Computed values

Crystal, Space group, System, Method, Result
BiSb3S6, -, sheet, LDA, calculated energy gap 0.6 eV
Ti-Ta-Al compound TiTaAl₆, "Cmmm, #65", (001) in-plane biaxial strain of +3%, r2SCAN, "near-Fermi-level density of states (DOS, window half-width ≈ 0.2 eV) 0.274 states/eV per atom"